Q: What does r2SCAN give for Al4RhCaAs2 [R-3m]?
A: The bulk modulus is 80 GPa.